Computed values

crystal, space group, case, theory, remark, result
sillenite Bi12GeO20, -, "lead dopant on a bismuth site (Pb_Bi), in the growth limit that most favours this defect", r2SCAN with HSE06 band edges, further charges may be stable, formation energy with Fermi level at valence band top (charge +1) 0.06 eV
AcHIBr, R3m, -, r2SCAN+rVV10, -, energy above hull 1 meV/atom
Ti3Ir2Zn3, "P-62m, #189", 193Ir Mössbauer parameters, r²SCAN, -, quadrupole splitting (Ir) 0.32 mm/s; field gradient Vzz (Ir) 2.10 ×10²¹ V/m²; field gradient's asymmetry (Ir) 0.00
V2CrMn3, "P4/mmm, #123", -, r2SCAN + spin-orbit coupling, -, magnetic anisotropy constant 0.061 MJ/m³; magnetic anisotropy energy 0.0052 meV per magnetic atom